First-principles data

silver germanide Ag3Ge (space group Pm-3m) by r²SCAN → resistivity at 300 K 13.1 μΩ cm
Ti3Co (space group Immm) by r2SCAN-L → density of states within about 0.2 eV of the Fermi level 1.187 states/eV per atom, mean Fermi velocity 2.376 10⁵ m/s
Cd5Se2Te3 (space group I-4m2) by GGA-PBEsol → energy of formation -0.44 eV per atom
RuRh4Ti5 (space group P4/mmm) by HSE06 → computed band gap 0.00 eV
MoSe2 (space group R-3m) by rVV10 → density 6.695 g/cm³, mean distance to the nearest neighbour 2.588 Å, lattice constant a 3.333 Å, lattice constant c 19.64 Å, mean distance from the Mo site to its 6 nearest neighbours 2.588 Å [measured: MoSe2 (2H, P63/mmc): density = 6.9 g/cm³]
SiTe2 (space group Ibam), +0.75% biaxial strain in the (001) plane by LDA → lowest optical phonon at the zone centre (negative if imaginary) 45.05 cm⁻¹
lanthanum titanium gallium germanide LaTiGaGe2 (space group I-4m2) by PET-OMat-S (machine-learned potential) → volume 20.7 Å³ per atom
CoTeI (space group Pmmn), at 2 GPa by LDA → volume 23.6 Å³ per atom